Formula, Space group, System, experimental value, Functional, Remark, Result
Hf2S2SeTe, "P3m1, #156", -, -, LDA, -, electronic density of states near the Fermi level (within about 0.4 eV) 0.194 states/eV per atom
Ge3Si3C2, "P3m1, #156", "Si_C× (next to 3 Ge and 1 Si), 32-atom cell, from the pure elements", -, r2SCAN, doubtful: it includes the strain energy of another functional's geometry, defect formation energy 0.15 eV
stishovite (SiO2), "P42/mnm, #136", "(100)-oriented surface, 12.7 Å film", SiO2 (amorphous): ionisation energy = 9.4 eV, HSE06@PBE, -, ionization energy 9.95 eV
HfZrS4, "P2/m, #10", "S_i×, 24-atom cell", -, r2SCAN+D3(BJ), -, greatest distance moved by any host atom 1.092 angstrom